At the r2SCAN level, LiCuMn4S8 (space group F-43m, no. 216) (remark: doubtful: it includes the strain energy of another functional's geometry) shows a ΔEf of -0.89 eV per atom.